DFT results

According to scalar-relativistic r2SCAN, a single gas-phase pair of neutral F and Sc atoms (lowest electronic state found, classical scattering, repulsive part of the potential, Sc projectile on a stationary F target, lab-frame energy) (remark: not checked against measurements) has a cross-section for nuclear stopping at an energy of 337 eV of 307 eV Å², a cross-section for nuclear stopping at an energy of 1010 eV of 534 eV Å², a cross-section for nuclear stopping at an energy of 3366 eV of 860 eV Å² and a cross-section for nuclear stopping at an energy of 10099 eV of 1050 eV Å².
At the scalar-relativistic r2SCAN level, a single gas-phase pair of neutral Si and Sn atoms (lowest electronic state found, classical scattering, repulsive part of the potential, Si projectile on a stationary Sn target, lab-frame energy) (remark: not checked against measurements; the basis may hold a barely bound electron too tightly) shows a cross-section for nuclear stopping at an energy of 3710 eV of 670 eV Å².
At the scalar-relativistic r2SCAN level, a single gas-phase pair of neutral Pd and I atoms (lowest electronic state found, classical scattering, repulsive part of the potential, I projectile on a stationary Pd target, lab-frame energy) (remark: not checked against measurements) shows a cross-section for nuclear stopping at an energy of 219 eV of 580 eV Å², a cross-section for nuclear stopping at an energy of 658 eV of 1150 eV Å², a cross-section for nuclear stopping at an energy of 2192 eV of 2180 eV Å² and a cross-section for nuclear stopping at an energy of 6577 eV of 3550 eV Å².
According to scalar-relativistic r2SCAN, a single gas-phase pair of neutral Sc and Sb atoms (lowest electronic state found, classical scattering, repulsive part of the potential, Sb projectile on a stationary Sc target, lab-frame energy) (remark: not checked against measurements) has a cross-section for nuclear stopping at an energy of 371 eV of 693 eV Å², a cross-section for nuclear stopping at an energy of 1113 eV of 1240 eV Å², a cross-section for nuclear stopping at an energy of 3708 eV of 2110 eV Å² and a cross-section for nuclear stopping at an energy of 11125 eV of 3200 eV Å².
According to scalar-relativistic r2SCAN, a single gas-phase pair of neutral Ti and Rb atoms (lowest electronic state found, classical scattering, repulsive part of the potential, Rb projectile on a stationary Ti target, lab-frame energy) (remark: not checked against measurements) has a cross-section for nuclear stopping at an energy of 279 eV of 541 eV Å², a cross-section for nuclear stopping at an energy of 836 eV of 966 eV Å², a cross-section for nuclear stopping at an energy of 2786 eV of 1630 eV Å² and a cross-section for nuclear stopping at an energy of 8357 eV of 2370 eV Å².
At the scalar-relativistic r2SCAN level, a single gas-phase pair of neutral Ga and Tc atoms (lowest electronic state found, classical scattering, repulsive part of the potential, Ga projectile on a stationary Tc target, lab-frame energy) (remark: not checked against measurements) shows a cross-section for nuclear stopping at an energy of 171 eV of 352 eV Å², a cross-section for nuclear stopping at an energy of 514 eV of 658 eV Å², a cross-section for nuclear stopping at an energy of 1712 eV of 1200 eV Å² and a cross-section for nuclear stopping at an energy of 5136 eV of 1960 eV Å².
At the scalar-relativistic r2SCAN level, a single gas-phase pair of neutral V and La atoms (lowest electronic state found, classical scattering, repulsive part of the potential, V projectile on a stationary La target, lab-frame energy) (remark: not checked against measurements) shows a cross-section for nuclear stopping at an energy of 137 eV of 231 eV Å², a cross-section for nuclear stopping at an energy of 410 eV of 439 eV Å², a cross-section for nuclear stopping at an energy of 1367 eV of 788 eV Å² and a cross-section for nuclear stopping at an energy of 4100 eV of 1240 eV Å².
At the scalar-relativistic r2SCAN level, a single gas-phase pair of neutral He and Mn atoms (lowest electronic state found, classical scattering, repulsive part of the potential, He projectile on a stationary Mn target, lab-frame energy) (remark: not checked against measurements) shows a cross-section for nuclear stopping at an energy of 107 eV of 16.2 eV Å², a cross-section for nuclear stopping at an energy of 322 eV of 23.0 eV Å², a cross-section for nuclear stopping at an energy of 1073 eV of 30.0 eV Å² and a cross-section for nuclear stopping at an energy of 3219 eV of 30.2 eV Å².
At the scalar-relativistic r2SCAN level, a single gas-phase pair of neutral Be and Ni atoms (lowest electronic state found, classical scattering, repulsive part of the potential, Be projectile on a stationary Ni target, lab-frame energy) (remark: not checked against measurements) shows a cross-section for nuclear stopping at an energy of 115 eV of 43.1 eV Å², a cross-section for nuclear stopping at an energy of 346 eV of 70.9 eV Å², a cross-section for nuclear stopping at an energy of 1154 eV of 99.8 eV Å² and a cross-section for nuclear stopping at an energy of 3461 eV of 119 eV Å².
At the scalar-relativistic r2SCAN level, a single gas-phase pair of neutral Cl and Ir atoms (lowest electronic state found, classical scattering, repulsive part of the potential, Ir projectile on a stationary Cl target, lab-frame energy) (remark: not checked against measurements) shows a cross-section for nuclear stopping at an energy of 642 eV of 677 eV Å², a cross-section for nuclear stopping at an energy of 1927 eV of 1310 eV Å², a cross-section for nuclear stopping at an energy of 6422 eV of 2380 eV Å² and a cross-section for nuclear stopping at an energy of 19267 eV of 3680 eV Å².
At the scalar-relativistic r2SCAN level, a single gas-phase pair of neutral Ag and Hf atoms (lowest electronic state found, classical scattering, repulsive part of the potential, Ag projectile on a stationary Hf target, lab-frame energy) (remark: not checked against measurements) shows a cross-section for nuclear stopping at an energy of 160 eV of 379 eV Å², a cross-section for nuclear stopping at an energy of 481 eV of 747 eV Å², a cross-section for nuclear stopping at an energy of 1604 eV of 1470 eV Å² and a cross-section for nuclear stopping at an energy of 4813 eV of 2500 eV Å².
At the scalar-relativistic r2SCAN level, a single gas-phase pair of neutral Nb and Ag atoms (lowest electronic state found, classical scattering, repulsive part of the potential, Nb projectile on a stationary Ag target, lab-frame energy) (remark: not checked against measurements) shows a cross-section for nuclear stopping at an energy of 186 eV of 445 eV Å², a cross-section for nuclear stopping at an energy of 558 eV of 861 eV Å², a cross-section for nuclear stopping at an energy of 1861 eV of 1670 eV Å² and a cross-section for nuclear stopping at an energy of 5584 eV of 2690 eV Å².
At the scalar-relativistic r2SCAN level, a single gas-phase pair of neutral Na and Zr atoms (lowest electronic state found, classical scattering, repulsive part of the potential, Na projectile on a stationary Zr target, lab-frame energy) (remark: not checked against measurements) shows a cross-section for nuclear stopping at an energy of 125 eV of 139 eV Å², a cross-section for nuclear stopping at an energy of 376 eV of 230 eV Å², a cross-section for nuclear stopping at an energy of 1252 eV of 381 eV Å² and a cross-section for nuclear stopping at an energy of 3756 eV of 525 eV Å².
According to scalar-relativistic r2SCAN, a single gas-phase pair of neutral As and In atoms (lowest electronic state found, classical scattering, repulsive part of the potential, As projectile on a stationary In target, lab-frame energy) (remark: not checked against measurements) has a cross-section for nuclear stopping at an energy of 165 eV of 358 eV Å², a cross-section for nuclear stopping at an energy of 496 eV of 696 eV Å², a cross-section for nuclear stopping at an energy of 1653 eV of 1310 eV Å² and a cross-section for nuclear stopping at an energy of 4958 eV of 2050 eV Å².
According to scalar-relativistic r2SCAN, a single gas-phase pair of neutral Zr and Rh atoms (lowest electronic state found, classical scattering, repulsive part of the potential, Rh projectile on a stationary Zr target, lab-frame energy) (remark: not checked against measurements) has a cross-section for nuclear stopping at an energy of 213 eV of 468 eV Å², a cross-section for nuclear stopping at an energy of 638 eV of 949 eV Å², a cross-section for nuclear stopping at an energy of 2128 eV of 1860 eV Å² and a cross-section for nuclear stopping at an energy of 6384 eV of 2950 eV Å².
At the scalar-relativistic r2SCAN level, a single gas-phase pair of neutral Ni and Lu atoms (lowest electronic state found, classical scattering, repulsive part of the potential, Lu projectile on a stationary Ni target, lab-frame energy) (remark: not checked against measurements) shows a cross-section for nuclear stopping at an energy of 398 eV of 585 eV Å², a cross-section for nuclear stopping at an energy of 1194 eV of 1160 eV Å², a cross-section for nuclear stopping at an energy of 3981 eV of 2290 eV Å² and a cross-section for nuclear stopping at an energy of 11943 eV of 3860 eV Å².
At the scalar-relativistic r2SCAN level, a single gas-phase pair of neutral Na and Ag atoms (lowest electronic state found, classical scattering, repulsive part of the potential, Ag projectile on a stationary Na target, lab-frame energy) (remark: not checked against measurements) shows a cross-section for nuclear stopping at an energy of 569 eV of 580 eV Å², a cross-section for nuclear stopping at an energy of 1708 eV of 1020 eV Å², a cross-section for nuclear stopping at an energy of 5692 eV of 1680 eV Å² and a cross-section for nuclear stopping at an energy of 17076 eV of 2380 eV Å².
According to scalar-relativistic r2SCAN, a single gas-phase pair of neutral Li and Pd atoms (lowest electronic state found, classical scattering, repulsive part of the potential, Li projectile on a stationary Pd target, lab-frame energy) (remark: not checked against measurements) has a cross-section for nuclear stopping at an energy of 107 eV of 23.4 eV Å², a cross-section for nuclear stopping at an energy of 320 eV of 37.3 eV Å², a cross-section for nuclear stopping at an energy of 1065 eV of 55.0 eV Å² and a cross-section for nuclear stopping at an energy of 3196 eV of 65.7 eV Å².
According to scalar-relativistic r2SCAN, a single gas-phase pair of neutral Ca and Ir atoms (lowest electronic state found, classical scattering, repulsive part of the potential, Ir projectile on a stationary Ca target, lab-frame energy) (remark: not checked against measurements) has a cross-section for nuclear stopping at an energy of 580 eV of 676 eV Å², a cross-section for nuclear stopping at an energy of 1739 eV of 1320 eV Å², a cross-section for nuclear stopping at an energy of 5796 eV of 2480 eV Å² and a cross-section for nuclear stopping at an energy of 17388 eV of 3930 eV Å².
According to scalar-relativistic r2SCAN, an isolated pair of neutral Hf and W atoms (lowest electronic state found, classical scattering by the repulsive part of the potential, W striking Hf at rest, by laboratory energy) (remark: not checked against measurements) has a cross-section for nuclear stopping at an energy of 203 eV of 500 eV Å², a cross-section for nuclear stopping at an energy of 609 eV of 1030 eV Å², a cross-section for nuclear stopping at an energy of 2030 eV of 2110 eV Å² and a cross-section for nuclear stopping at an energy of 6090 eV of 3790 eV Å².
According to scalar-relativistic r2SCAN, an isolated pair of neutral Ga and Rb atoms (lowest electronic state found, classical scattering by the repulsive part of the potential, Rb striking Ga at rest, by laboratory energy) (remark: not checked against measurements) has a cross-section for nuclear stopping at an energy of 223 eV of 468 eV Å², a cross-section for nuclear stopping at an energy of 668 eV of 841 eV Å², a cross-section for nuclear stopping at an energy of 2226 eV of 1540 eV Å² and a cross-section for nuclear stopping at an energy of 6677 eV of 2420 eV Å².
At the scalar-relativistic r2SCAN level, a single gas-phase pair of neutral Ru and Pd atoms (lowest electronic state found, classical scattering, repulsive part of the potential, Pd projectile on a stationary Ru target, lab-frame energy) (remark: not checked against measurements) shows a cross-section for nuclear stopping at an energy of 205 eV of 476 eV Å², a cross-section for nuclear stopping at an energy of 616 eV of 942 eV Å², a cross-section for nuclear stopping at an energy of 2053 eV of 1850 eV Å² and a cross-section for nuclear stopping at an energy of 6159 eV of 3060 eV Å².
According to scalar-relativistic r2SCAN, an isolated pair of neutral Se and In atoms (lowest electronic state found, classical scattering by the repulsive part of the potential, Se striking In at rest, by laboratory energy) (remark: not checked against measurements) has a cross-section for nuclear stopping at an energy of 169 eV of 380 eV Å², a cross-section for nuclear stopping at an energy of 506 eV of 734 eV Å², a cross-section for nuclear stopping at an energy of 1688 eV of 1380 eV Å² and a cross-section for nuclear stopping at an energy of 5063 eV of 2160 eV Å².
At the scalar-relativistic r2SCAN level, a single gas-phase pair of neutral Si and Hg atoms (lowest electronic state found, classical scattering, repulsive part of the potential, Hg projectile on a stationary Si target, lab-frame energy) (remark: not checked against measurements) shows a cross-section for nuclear stopping at an energy of 814 eV of 721 eV Å², a cross-section for nuclear stopping at an energy of 2443 eV of 1350 eV Å², a cross-section for nuclear stopping at an energy of 8142 eV of 2370 eV Å² and a cross-section for nuclear stopping at an energy of 24427 eV of 3570 eV Å².
According to scalar-relativistic r2SCAN, a single gas-phase pair of neutral Al and La atoms (lowest electronic state found, classical scattering, repulsive part of the potential, Al projectile on a stationary La target, lab-frame energy) (remark: not checked against measurements) has a cross-section for nuclear stopping at an energy of 119 eV of 146 eV Å², a cross-section for nuclear stopping at an energy of 358 eV of 243 eV Å², a cross-section for nuclear stopping at an energy of 1194 eV of 399 eV Å² and a cross-section for nuclear stopping at an energy of 3583 eV of 568 eV Å².
According to scalar-relativistic r2SCAN, a single gas-phase pair of neutral I and Tl atoms (lowest electronic state found, classical scattering, repulsive part of the potential, Tl projectile on a stationary I target, lab-frame energy) (remark: not checked against measurements) has a cross-section for nuclear stopping at an energy of 261 eV of 752 eV Å², a cross-section for nuclear stopping at an energy of 783 eV of 1480 eV Å², a cross-section for nuclear stopping at an energy of 2611 eV of 2890 eV Å² and a cross-section for nuclear stopping at an energy of 7832 eV of 4830 eV Å².
At the scalar-relativistic r2SCAN level, an isolated pair of neutral C and La atoms (lowest electronic state found, classical scattering by the repulsive part of the potential, C striking La at rest, by laboratory energy) (remark: not checked against measurements) shows a cross-section for nuclear stopping at an energy of 109 eV of 46.2 eV Å², a cross-section for nuclear stopping at an energy of 326 eV of 80.6 eV Å², a cross-section for nuclear stopping at an energy of 1086 eV of 127 eV Å² and a cross-section for nuclear stopping at an energy of 3259 eV of 168 eV Å².
At the scalar-relativistic r2SCAN level, a single gas-phase pair of neutral B and Lu atoms (lowest electronic state found, classical scattering, repulsive part of the potential, B projectile on a stationary Lu target, lab-frame energy) (remark: not checked against measurements) shows a cross-section for nuclear stopping at an energy of 106 eV of 28.6 eV Å², a cross-section for nuclear stopping at an energy of 319 eV of 50.2 eV Å², a cross-section for nuclear stopping at an energy of 1062 eV of 80.4 eV Å² and a cross-section for nuclear stopping at an energy of 3185 eV of 110 eV Å².
At the scalar-relativistic r2SCAN level, a single gas-phase pair of neutral Cs and Re atoms (lowest electronic state found, classical scattering, repulsive part of the potential, Re projectile on a stationary Cs target, lab-frame energy) (remark: not checked against measurements) shows a cross-section for nuclear stopping at an energy of 240 eV of 680 eV Å², a cross-section for nuclear stopping at an energy of 720 eV of 1330 eV Å², a cross-section for nuclear stopping at an energy of 2401 eV of 2560 eV Å² and a cross-section for nuclear stopping at an energy of 7203 eV of 4320 eV Å².
At the scalar-relativistic r2SCAN level, an isolated pair of neutral Zn and Au atoms (lowest electronic state found, classical scattering by the repulsive part of the potential, Zn striking Au at rest, by laboratory energy) (remark: not checked against measurements) shows a cross-section for nuclear stopping at an energy of 133 eV of 232 eV Å², a cross-section for nuclear stopping at an energy of 400 eV of 448 eV Å², a cross-section for nuclear stopping at an energy of 1332 eV of 841 eV Å² and a cross-section for nuclear stopping at an energy of 3996 eV of 1420 eV Å².
At the scalar-relativistic r2SCAN level, a single gas-phase pair of neutral Al and Os atoms (lowest electronic state found, classical scattering, repulsive part of the potential, Al projectile on a stationary Os target, lab-frame energy) (remark: not checked against measurements) shows a cross-section for nuclear stopping at an energy of 114 eV of 95.2 eV Å², a cross-section for nuclear stopping at an energy of 343 eV of 176 eV Å², a cross-section for nuclear stopping at an energy of 1142 eV of 305 eV Å² and a cross-section for nuclear stopping at an energy of 3426 eV of 464 eV Å².
At the scalar-relativistic r2SCAN level, a single gas-phase pair of neutral Na and Au atoms (lowest electronic state found, classical scattering, repulsive part of the potential, Au projectile on a stationary Na target, lab-frame energy) (remark: not checked against measurements) shows a cross-section for nuclear stopping at an energy of 957 eV of 678 eV Å², a cross-section for nuclear stopping at an energy of 2870 eV of 1220 eV Å², a cross-section for nuclear stopping at an energy of 9568 eV of 2100 eV Å² and a cross-section for nuclear stopping at an energy of 28703 eV of 3140 eV Å².